Simulation summary

With transition-state theory on RPBE with PBEsol's prefactor, we obtain for a lone rhodium adatom at a B step on Rh(111) whose edge has copper in every second site (remark: the same calculation in r2SCAN+rVV10 missed its lab check on barriers; the adatom is metastable, as it's lower once it enters or rearranges the surface; the added element's arrangement is assumed) a hop-over (roll-over) step-descent rate per path at 25 °C of 0.0011 s⁻¹, a hop-over (roll-over) step-descent rate per path at 100 °C of 1.2 s⁻¹, a hop-over (roll-over) step-descent rate per path at 250 °C of 3800 s⁻¹ and a hop-over (roll-over) step-descent rate per path at 400 °C of 330000 s⁻¹.

With transition-state theory on PBEsol with r2SCAN+rVV10's prefactor, we obtain for a single Mo adatom at a close-packed step on vicinal Cu(100) (remark: the same calculation in r2SCAN+rVV10 missed its lab check on barriers; the adatom is metastable, as it's lower once it enters or rearranges the surface) a hop-over (roll-over) step-descent rate per path at 25 °C of 3e-06 s⁻¹, a hop-over (roll-over) step-descent rate per path at 100 °C of 0.013 s⁻¹, a hop-over (roll-over) step-descent rate per path at 250 °C of 170 s⁻¹ and a hop-over (roll-over) step-descent rate per path at 400 °C of 34000 s⁻¹.

Calculations on a lone iridium adatom at a B step on Ir(111) whose edge has indium in every second site with transition-state theory on r2SCAN+rVV10 (remark: this method missed its lab check on barriers; the adatom is metastable, as it's lower once it enters or rearranges the surface; the added element's arrangement is assumed) yield a hop-over (roll-over) step-descent rate per path at 25 °C of 3.8e-05 s⁻¹, a hop-over (roll-over) step-descent rate per path at 100 °C of 0.085 s⁻¹, a hop-over (roll-over) step-descent rate per path at 250 °C of 560 s⁻¹ and a hop-over (roll-over) step-descent rate per path at 400 °C of 73000 s⁻¹.

With transition-state theory on PBEsol with r2SCAN+rVV10's prefactor, we obtain for a single Mo adatom at a close-packed step, with Ag in every second site of its edge, of Mo(110) (remark: the same calculation in r2SCAN+rVV10 missed its lab check on barriers; the adatom is metastable, as it's lower once it enters or rearranges the surface; the added element's arrangement is assumed) a hop-over (roll-over) step-descent rate per path at 25 °C of 1.6e-26 s⁻¹, a hop-over (roll-over) step-descent rate per path at 100 °C of 9.7e-19 s⁻¹, a hop-over (roll-over) step-descent rate per path at 250 °C of 7e-10 s⁻¹ and a hop-over (roll-over) step-descent rate per path at 400 °C of 5.7e-05 s⁻¹.

Calculations on a single Ru adatom at an A step (square microfacet) of Ru(0001) whose edge carries Mg in every third site with transition-state theory on PBEsol (remark: the same calculation in r2SCAN+rVV10 missed its lab check on barriers; the adatom is metastable, as it's lower once it enters or rearranges the surface; the added element's arrangement is assumed) yield a hop-over (roll-over) step-descent rate per path at 25 °C of 4.1e-06 s⁻¹, a hop-over (roll-over) step-descent rate per path at 100 °C of 0.017 s⁻¹, a hop-over (roll-over) step-descent rate per path at 250 °C of 230 s⁻¹ and a hop-over (roll-over) step-descent rate per path at 400 °C of 44000 s⁻¹.